Calculated properties

Within r2SCAN, ScAu₅ intermetallic in Cmmm is found to have an average net Bader charge per Sc atom of 1.75 e and an average net Bader charge per Au atom of -0.35 e.
Rb₂IrAgH₆ (rubidium iridium silver hydride) in P3̄m1 was studied in r2SCAN, where its average net Bader charge per Rb atom equals 0.82 e, its average net Bader charge per Ir atom equals 0.10 e, its average net Bader charge per Ag atom equals 0.22 e and its average net Bader charge per H atom equals -0.33 e.
Within r2SCAN, CuZrTiS₄ (copper zirconium titanium sulfide) in Imma is found to have an average net Bader charge per Cu atom of 0.61 e, an average net Bader charge per Zr atom of 2.12 e, an average net Bader charge per Ti atom of 1.76 e and an average net Bader charge per S atom of -1.12 e.
Within r2SCAN, RhGaGe (rhodium gallium germanide) in F4̄3m is found to have an average net Bader charge per Rh atom of -0.88 e, an average net Bader charge per Ga atom of 0.60 e and an average net Bader charge per Ge atom of 0.28 e.
CsGaSe3 in P21/c was studied in r²SCAN+rVV10, where its average net Bader charge per Cs atom equals 0.82 e, its average net Bader charge per Ga atom equals 1.05 e and its average net Bader charge per Se atom equals -0.63 e.
Y₃Se₂S₂ in C2/m was studied in r²SCAN+rVV10, where its average net Bader charge per Y atom equals 1.89 e, its average net Bader charge per Se atom equals -1.33 e and its average net Bader charge per S atom equals -1.51 e.
Within r2SCAN, Zn2Al in I4/mmm is found to have an average net Bader charge per Zn atom of -0.22 e and an average net Bader charge per Al atom of 0.44 e.
La₃Ni₂Sn₇ intermetallic in Cmmm was studied in r2SCAN, where its average net Bader charge per La atom equals 1.41 e, its average net Bader charge per Ni atom equals -0.58 e and its average net Bader charge per Sn atom equals -0.44 e.
Within r²SCAN+rVV10, La3SiTe2 in Fddd is found to have an average net Bader charge per La atom of 1.55 e, an average net Bader charge per Si atom of -1.96 e and an average net Bader charge per Te atom of -1.35 e.
HfNiSi₃ (hafnium nickel silicide) in Cmmm was studied in r2SCAN, where its average net Bader charge per Hf atom equals 1.66 e, its average net Bader charge per Ni atom equals -1.42 e and its average net Bader charge per Si atom equals -0.08 e.
Within r2SCAN, Na₂GeSiS₄ in Pmn2₁ is found to have an average net Bader charge per Na atom of 0.86 e, an average net Bader charge per Ge atom of 0.88 e, an average net Bader charge per Si atom of 2.67 e and an average net Bader charge per S atom of -1.32 e.
Within r2SCAN, dilithium peroxide in P6̄2m is found to have an average net Bader charge per Li atom of 0.89 e and an average net Bader charge per O atom of -0.89 e.
VNi₆Cu₂ intermetallic in P6̄2m was studied in r2SCAN, where its average net Bader charge per V atom equals 0.97 e, its average net Bader charge per Ni atom equals -0.16 e and its average net Bader charge per Cu atom equals 0.01 e.
HgGeTeO₆ in P312 was studied in r2SCAN, where its average net Bader charge per Hg atom equals 1.27 e, its average net Bader charge per Ge atom equals 2.54 e, its average net Bader charge per Te atom equals 3.41 e and its average net Bader charge per O atom equals -1.20 e.
Within r²SCAN+rVV10, YAuBi₂ intermetallic in I4/mmm is found to have an average net Bader charge per Y atom of 1.68 e, an average net Bader charge per Au atom of -0.85 e and an average net Bader charge per Bi atom of -0.42 e.
Cs₃NaU₃S₈ (cesium sodium uranium sulfide) in R3̄m was studied in r²SCAN+rVV10, where its average net Bader charge per Cs atom equals 0.81 e, its average net Bader charge per Na atom equals 0.86 e, its average net Bader charge per U atom equals 2.11 e and its average net Bader charge per S atom equals -1.20 e.
Within r2SCAN, Rh₆ZnP₄ (rhodium zinc phosphide) in P6̄m2 is found to have an average net Bader charge per Rh atom of -0.08 e, an average net Bader charge per Zn atom of 0.64 e and an average net Bader charge per P atom of -0.04 e.
Rb₃Tl₃PuBr₈ (rubidium thallium plutonium bromide) in R3̄m was studied in r²SCAN+U, where its average net Bader charge per Rb atom equals 0.85 e, its average net Bader charge per Tl atom equals 0.69 e, its average net Bader charge per Pu atom equals 1.51 e and its average net Bader charge per Br atom equals -0.77 e.
Within r2SCAN, Hf₄V₂In₅ intermetallic in P2/m is found to have an average net Bader charge per Hf atom of 0.95 e, an average net Bader charge per V atom of -0.40 e and an average net Bader charge per In atom of -0.59 e.
Within r2SCAN, Y₂Cd₃Pb₃ intermetallic in Pmmm is found to have an average net Bader charge per Y atom of 1.53 e, an average net Bader charge per Cd atom of -0.32 e and an average net Bader charge per Pb atom of -0.71 e.
BiCoSbO₆ in P4₂nm was studied in r²SCAN+U, where its average net Bader charge per Bi atom equals 2.63 e, its average net Bader charge per Co atom equals 1.49 e, its average net Bader charge per Sb atom equals 3.07 e and its average net Bader charge per O atom equals -1.20 e.
C₁₃H₁₃NO₃S in P1̄ was studied in r²SCAN+rVV10, where its average net Bader charge per C atom equals 0.07 e, its average net Bader charge per H atom equals 0.11 e, its average net Bader charge per O atom equals -1.33 e, its average net Bader charge per N atom equals -1.43 e and its average net Bader charge per S atom equals 3.13 e.
Within r2SCAN, Li₈PtO₆ (lithium platinum oxide) in R3̄ is found to have an average net Bader charge per Li atom of 0.88 e, an average net Bader charge per Pt atom of 1.45 e and an average net Bader charge per O atom of -1.41 e.
YBi3Ru4O14 in R-3m was studied in r2SCAN, where its average net Bader charge per Y atom equals 2.27 e, its average net Bader charge per Bi atom equals 2.00 e, its average net Bader charge per Ru atom equals 1.87 e and its average net Bader charge per O atom equals -1.12 e.